Task: estimate the DFT (r2SCAN) result for a (11-20)-oriented surface of NaIBr2 (#194) (11.5 Å film).
Answer: surface energy 0.12 J/m²

Q: What does sX-LDA give for InPS (#11)?
A: The theoretical band gap is 0.00 eV.